## methylated a-SiO2 (SiOCH model) with 2.8 Si-CH3 and 1.4 OH per nm², reaction O-H* + Ru(EtCp)(dmpd) → O-Ru(EtCp)* + Hdmpd (Ru(EtCp)(dmpd) = (2,4-dimethylpentadienyl)(ethylcyclopentadienyl)ruthenium) at a full inhibitor layer of acetic acid (bound by AcOH + OH* → C2H3O2* + H2O; 0.7 per nm²), 1.45 nm² periodic slab, gas held at 10 Pa
transition-state theory on r2SCAN+rVV10 results
remark: not checked against measurements; one patch of a glass that a learned potential made; the slab may have a lower form; the top may be a constrained point on the way into the layer; with estimated vibrations
log₁₀ of the net reaction rate per surface site (s⁻¹) at 150 °C, side reactions ignored: -15.8
log₁₀ of the net reaction rate per surface site (s⁻¹) at 250 °C, side reactions ignored: -11.9
log₁₀ of the net reaction rate per surface site (s⁻¹) at 350 °C, side reactions ignored: -9.4

## an adatom of Na on free-standing monolayer 2H-MoTe2
HSE06 results
remark: such sites, shapes and spins missed their lab check
net spin magnetic moment (q = +1): 0.0 μB
minimum Na–Te distance for defect charge +1: 3.15 Å
perpendicular height of the Na atom above the sheet's outermost atomic plane for q = +1: 2.38 Å
Bader (QTAIM) charge of the Na atom, q = +1: 0.89 e
minimum Na–Te distance for defect charge 0: 3.05 Å
perpendicular height of the Na atom above the sheet's outermost atomic plane for q = 0: 2.25 Å